Computed values

1. indium gallium zinc oxide in P2/m, No. 10, point defect Zn_In, Ga and Zn ordered in rows, charge 0, spin 1/2, on the In site with 6 O at a mean 2.19 Å, about C2h symmetry, nucleus: O with 2 Zn at 2.00 to 2.04 Å and 2 In at 2.18 Å, with the most spin, mean of 4 alike: r2SCAN on HSE06 geometries quadrupole coupling eQVzz/h of ¹⁷O -2.66 MHz, net spin on the atom (in its Voronoi cell) 0.152 electrons
2. hafnon (hafnium(IV) silicate), point defect F_O, charge 0, spin 1/2, about Cs symmetry, nucleus: O with 1 Si at 1.64 Å and 2 Hf at 2.10 to 2.29 Å, 2.85 Å from the atom with the most spin, mean of 2 alike: PBEsol on HSE06 geometries (remark: this charge is never the stable one; the sign means little, as η is near 1) quadrupole coupling eQVzz/h of ¹⁷O -2.43 MHz
3. monoclinic hafnium(IV) oxide in P21/c, No. 14, O_i–H_i pair, charge 0, spin 1/2, about C1 symmetry, nucleus: O with 1 O at 2.02 Å, 3 Hf at 2.18 to 2.19 Å and 1 H at 2.28 Å, with the most spin: r2SCAN on HSE06 geometries (remark: this charge is never the stable one) quadrupole coupling eQVzz/h of ¹⁷O -9.34 MHz, net spin on the atom (in its Voronoi cell) 0.641 electrons
4. θ-aluminum(III) oxide in C2/m, No. 12, point defect H_i, charge 0, spin 1/2, about Cs symmetry, nucleus: O with 4 Al at 1.82 to 2.00 Å, 2.25 Å from the atom with the most spin, mean of 2 alike: r2SCAN on HSE06 geometries (remark: this charge is never the stable one) quadrupole coupling eQVzz/h of ¹⁷O -0.83 MHz, net spin on the atom (in its Voronoi cell) 0.028 electrons
5. zirconium(IV) silicate in I41/amd, No. 141, point defect V_Si, charge -1, spin 1/2, about C1 symmetry, nucleus: O with 1 O at 1.31 Å and 2 Zr at 2.20 to 2.32 Å, 1.31 Å from the atom with the most spin: r2SCAN on HSE06 geometries (remark: the state is in doubt) quadrupole coupling eQVzz/h of ¹⁷O -13.7 MHz, net spin on the atom (in its Voronoi cell) 0.280 electrons
6. α-quartz silicon(IV) oxide in P3221, No. 154, point defect Nb_Si, charge 0, spin 1/2, about C2 symmetry, nucleus: O with 2 Si at 1.61 to 1.62 Å, 3.55 Å from the atom with the most spin, mean of 2 alike: r2SCAN on HSE06 geometries quadrupole coupling eQVzz/h of ¹⁷O -5.13 MHz, net spin on the atom (in its Voronoi cell) 0.006 electrons
7. monoclinic zirconium(IV) oxide, H_i–V_O pair, charge -2, spin 1/2, on the O site with 4 Zr at a mean 2.21 Å, about C1 symmetry, nucleus: O with 4 Zr at 2.10 to 2.31 Å and 1 H at 2.27 Å, 4.05 Å from the atom with the most spin: r2SCAN on HSE06 geometries (remark: the sign means little, as η is near 1) quadrupole coupling eQVzz/h of ¹⁷O -0.77 MHz
8. zinc monoxide, point defect C_O, charge +1, spin 3/2, about C3v symmetry, nucleus: O with 4 Zn at 1.94 to 1.99 Å, 3.22 Å from the atom with the most spin, mean of 3 alike: r2SCAN on HSE06 geometries (remark: this charge is never the stable one) quadrupole coupling eQVzz/h of ¹⁷O -0.51 MHz, net spin on the atom (in its Voronoi cell) 0.048 electrons
9. beta-gallium sesquioxide in C2/m, No. 12, O_i–O_i pair, charge -1, spin 1/2, about Ci symmetry, nucleus: O with 1 O at 1.30 Å and 1 Ga at 1.97 Å, part of the defect and with the most spin, mean of 2 alike: PBEsol on HSE06 geometries (remark: this charge is never the stable one; the sign means little, as η is near 1) quadrupole coupling eQVzz/h of ¹⁷O -13.9 MHz
10. ordered Hf0.5Zr0.5O2 in Pc, No. 7, point defect La_Zr, polar orthorhombic phase, Hf and Zr in alternate (001) planes, charge 0, spin 1/2, about C1 symmetry, nucleus: O with 1 O at 2.08 Å, 2 Hf at 2.19 to 2.34 Å and 2 Zr at 2.21 to 2.27 Å, 2.08 Å from the atom with the most spin: r2SCAN on HSE06 geometries (remark: a lower, rearranged state exists) quadrupole coupling eQVzz/h of ¹⁷O -5.96 MHz, net spin on the atom (in its Voronoi cell) 0.382 electrons
11. c-diindium trioxide, N_O–Ge_In pair, charge +3, spin 1/2, on the In site with 6 O at a mean 2.19 Å, about C1 symmetry, nucleus: O with 1 Ge at 1.93 Å and 3 In at 2.19 to 2.28 Å, 2.87 Å from the atom with the most spin: r2SCAN on HSE06 geometries quadrupole coupling eQVzz/h of ¹⁷O -3.40 MHz, net spin on the atom (in its Voronoi cell) 0.020 electrons
12. cassiterite (tin(IV) oxide), point defect Fe_Sn, charge 0, spin 2, about D2h symmetry, nucleus: O with 3 Sn at 2.05 to 2.07 Å, 3.79 Å from the atom with the most spin, mean of 4 alike: r2SCAN on HSE06 geometries quadrupole coupling eQVzz/h of ¹⁷O 6.30 MHz, net spin on the atom (in its Voronoi cell) 0.007 electrons